DFT results

With PBEsol, we obtain for the scandium indium aluminum nitride Sc₂In₂AlN₅ [R3m, #160] (R3m order with 12% unlike pairs) a formation energy of -1.0 eV/atom.
Calculations on the Zr-Al compound ZrAl₂ [P6₂22, #180] with WC yield a density of states within about 0.2 eV of the Fermi level of 1.126 states/eV per atom.